Simulation summary

Crystal  System  Theory  Remark  Initial-state In 1s core-level binding energy shift relative to the In average in the defect-free film [eV]  In 1s binding energy shift without final-state effects, relative to the same atom in the absence of the defect [eV]
indium zinc oxide (amorphous, 5 In per 1 Zn)  In atom (bonded to 5 O and 1 H; to 6 O without the defect; 2.09 Å from the defect) at an O vacancy holding two H (charge +2; as one H on metal and a hydroxyl; the missing O was bonded to 3 In; nearest metals In at 1.9 Å, In at 2.2 Å, In at 2.7 Å, In at 3.1 Å and In at 3.3 Å)  DFT-r2SCAN  not checked against measurements; a learned potential made the glass; without the cell's charged background, about 0.2 eV higher per unit of positive charge; with the core hole its sign may differ  0.65  0.22